Calculated properties

We ran r²SCAN on La3Rh2IrSn3 (P-62m) and found that its shear modulus is 33.3 GPa, its Young's modulus of elasticity is 90.1 GPa, its Poisson's ratio (μ) is 0.35, its density is 9.36 g/cm^3, its bulk modulus is 103 GPa and its universal anisotropy is 0.45.